crystal & space group & case & theory & remark & result \\
\hline
the gas-phase dissociation SbCl3(OH2) → SbCl3 + H2O & - & - & ωB97M-V//ωB97X-D3(BJ) & not checked against measurements & bond dissociation energy at 0 K 0.31 eV \\
aqueous cleavage of the Si-O bond of SiF3-OAs(OH)2 (a cluster model of arsenic-doped oxide) by water & - & associative reaction in pure water with 3 more waters included explicitly & LC-ωPBE-D3(BJ)/SMD//B3LYP-D4 & this method missed its lab check & Gibbs energy of the product complex relative to the separated reactants (25 °C) 4.2 kJ/mol \\
gaseous LaF⁺ & - & doublet, cation of: lanthanum monofluoride & ωB97X-D3(BJ) & - & Hirshfeld charge on the La atom 1.31 e; Hirshfeld charge on the F atom -0.31 e; Hirshfeld spin population on the La atom 1.00; Hirshfeld spin population on the F atom 0.00 \\
MFM capacitor at V = 0 (film: Pca21 Hf$_{0.5}$Zr$_{0.5}$O$_{2}$ (001), both electrodes: Mo (110)) & - & bcc molybdenum constrained to the film's in-plane cell, ordered alloy 8 cationic layers thick, one domain, sharp interfaces, 1/2 surplus oxygen per outer-layer cation on the top-electrode side, polarization defined against cubic fluorite and pointing away from that side & r2SCAN+rVV10 & the same calculation in HSE06 missed its lab check & electron barrier (interface that the polarization points away from) 1.41 eV; electron barrier (interface that the polarization points toward) 1.39 eV; hole barrier (interface that the polarization points away from) 3.19 eV; hole barrier (interface that the polarization points toward) 3.21 eV \\
clean W(110) & - & trimethylaluminium adsorbed on a full inhibitor layer of butanethiol (bound by BuSH → C4H9* + S* + ½ H2; 2.7 per nm²), lateral cell area: 1.48 nm² & r2SCAN+rVV10 & not checked against measurements & molecular adsorption energy (negative if bound) -0.97 eV \\
wurtzite gallium mononitride & P6$_{3}$mc & Ga vacancy neighboring N-site O, net charge +1, electron spin 3/2, roughly Cs local symmetry & HSE06 & a state with opposed spins is lower; the ground state is unsure & net spin on all the Ga atoms -0.03 electrons; net spin on all the N atoms 3.02 electrons; net spin on all the O atoms 0.01 electrons \\
moly disilicide (MoSi$_{2}$) & I4/mmm & C11b crystal, stretched equibiaxially in the (100) plane, thickness unconstrained & r2SCAN & - & mean in-plane true stress (at 0.8% biaxial strain) 4.04 GPa; mean in-plane true stress (at 2% biaxial strain) 9.56 GPa; mean in-plane true stress (at 4% biaxial strain) 17.4 GPa; mean in-plane true stress (at 6% biaxial strain) 23.6 GPa; mean in-plane true stress (at 8% biaxial strain) 28.0 GPa \\
the reactant complex of the gas-phase protolysis ZnCl2 + HCOOH → Zn(HCOO)Cl + HCl & - & singlet & ωB97X-D3(BJ) & - & H-Cl distance (bond that the reaction forms) 2.04 Å; H-Cl Mayer bond order (bond that the reaction forms) 0.17 \\